When scandium-doped ZrO2 in the polar Pca2_1 phase, Sc on 6.25% of cation sites with compensating V_O on 1.56% of O sites ((111) film at +2% biaxial strain, one quasi-random Zr30Sc2O63 cell, uniform polarization reversal through the tetragonal structure) is calculated with HSE06 on r2SCAN+rVV10 geometries, the computed band gap E_g (at the transition state) is 5.3 eV.
We ran rev-vdW-DF2//r2SCAN+rVV10 on the reaction O(surface) + 1/2 S2(g) → S(surface) + 1/2 O2(g) on rearranged form of bare β-Ga2O3(010), after replacing 5.1 O per nm² by S (1.37 nm² cell) (remark: not checked against measurements) and found that its avg. reaction energy, zero to current coverage is 0.70 eV.
We ran GGA-PBEsol on the band of the O-H stretch of weakly hydrogen-bonded OH bonded to two Al (one mode per cell) at the reacting site after the step O-H* + HfI4 → O-HfI3* + HI on OH-terminated α-Al2O3(0001) with 15.3 bridging OH nm⁻² (1.4 nm² cell) (remark: not checked against measurements; the product may have lower forms) and found that its out-of-plane IR intensity per cell is 95 km/mol.
We ran r2SCAN with a full core hole on an O atom (neighbours In at 2.09 Å (which has 5 O), In at 2.12 Å (4 O), In at 2.23 Å (6 O), In at 2.47 Å (7 O); 2.52 Å from the defect) at an O vacancy (charge 0; the missing O was bonded to 3 In; nearest metals In at 1.8 Å, In at 1.9 Å, In at 2.5 Å, In at 3.2 Å and Zn at 3.5 Å) in amorphous In-Ga-Zn oxide (In:Ga:Zn = 2:1:2) (1 eV broadening, energy scale calibrated to ZnO's measured peak) (remark: not checked against measurements; a learned potential made the glass) and found that its oxygen K-edge photoabsorption cross section at peak 1 of 3 is 1.01 Mb, its oxygen K-edge photoabsorption cross section at peak 2 of 3 is 0.64 Mb and its O K-edge XANES peak cross-section (peak 3 of 3) is 0.38 Mb.
When the gas-phase reaction SnH2Cl2 → SnH2Cl + Cl is calculated with a collision-limit estimate on ωB97M-V//PBE0-D3(BJ) (remark: not checked against measurements), the log10 k_∞ (s⁻¹), upper bound, 200 °C is -25.0, the log10 k_∞ (s⁻¹), upper bound, 300 °C is -17.7 and the log10 k_∞ (s⁻¹), upper bound, 400 °C is -12.6.
When gaseous Mo(NtBu)2H⁺ (singlet, cation of: bis(tert-butylimido)hydridomolybdenum) is calculated with ωB97X-D3(BJ), the Hirshfeld charge of the molybdenum atom is 0.93 e, the Hirshfeld charge on each tert-butylimido ligand is 0.07 e and the Hirshfeld charge on the terminal H atom bonded to the central Mo is -0.06 e.
When dmbd adsorbed on Ru(0001) (dmbd: 2,3-dimethylbutadiene) is calculated with rev-vdW-DF2 (remark: this method missed its lab check on binding energies), the Gibbs free energy change on adsorption (harmonic) at 200 °C and 10 Pa is -1.22 eV, the Gibbs free energy change on adsorption (harmonic) at 300 °C and 10 Pa is -0.92 eV and the Gibbs free energy change on adsorption (harmonic) at 400 °C and 10 Pa is -0.63 eV.
We ran detailed balance with unit sticking on r2SCAN+rVV10//rev-vdW-DF2 on SiF2 adsorbed at the Ru/Si-terminated (110) face of CsCl-type RuSi (remark: the same calculation in rev-vdW-DF2 missed its lab check on binding energies) and found that its log10 of the rate constant for desorption in s⁻¹ at 200 °C is -11.3, its log10 of the rate constant for desorption in s⁻¹ at 300 °C is -6.5 and its log10 of the rate constant for desorption in s⁻¹ at 400 °C is -3.1.
We ran PBE0-D3(BJ) on r2SCAN+rVV10 geometries on the reaction Si-N + H2S → Si-SH + H-N of one molecule with one Si-N bond in amorphous Si3N4 (at one 1.81 Å bond picked as typical, with the attacked Si bonded to 4 N, and the leaving N to 3 Si at angles of 114° and 125° to the bond) (remark: a learned potential made the glass) and found that its computed supercell bandgap at the Γ point prior to insertion of the molecule is 4.89 eV, its computed Γ-point band gap of the supercell in the pre-reaction complex is 4.84 eV and its computed cell bandgap at the Γ point after the reaction is 4.48 eV.
When the gas-phase dissociative ionization e⁻ + InCl2(OCH2CF3) → InCl(OCH2CF3)⁺ + Cl + 2 e⁻ is calculated with B2GP-PLYP-D3(BJ)//ωB97X-D3(BJ) (remark: not checked against measurements), the thermochemical reaction threshold ΔE(0 K) is 11.39 eV.
We ran r²SCAN on an O atom (neighbours Ga at 1.84 Å (which has 4 O), In at 2.08 Å (5 O), In at 2.18 Å (5 O)) in amorphous InGaZnO4 of low density (5.24 g/cm³) (defect-free, quenched sample 6) (remark: not checked against measurements; a learned potential made the glass) and found that its initial-state O 1s core-level binding energy shift relative to the O average in the defect-free film is 0.46 eV.
We ran r2SCAN+rVV10 on one He atom in phosphosilicate glass with one P to eight Si (modelled as Si32P4O74) (at one cell's bottleneck, in a ring of 9 Si, 1 P and 10 O atoms, centred 2.14 Å from the nearest atom of the undisturbed glass, closest contact He to O 2.33 Å) (remark: the glass is a bond-switching model) and found that its hopping distance for the barrier crossing is 3.9 Å, its largest shift in position of a glass atom from before to after the hop is 0.1 Å, its migration energy E_m for that individual jump from its shallower side, computed with coarser settings is 0.16 eV and its saddle-point energy of that single hop relative to its lower-energy endpoint (lower-precision settings) is 0.25 eV.